Calculated properties

crystal; symmetry; system; functional; remark; most stable charge state at the dislocation core with the Fermi level at mid-gap [e]; lowest-formation-energy charge state in the bulk crystal, EF at midgap [e]; ε(0/-1) − E_VBM,bulk at the core [eV]
SiC; P63mc; interstitial He at the threading edge (a-type) dislocation, 4H polytype, Burgers vector 1/3⟨11-20⟩, line along [0001], glide plane (1-100), lowest core structure found, one defect per 10.1 Å of line; HSE06 on r²SCAN geometries; not checked against measurements; 0.00; 0.00; 1.85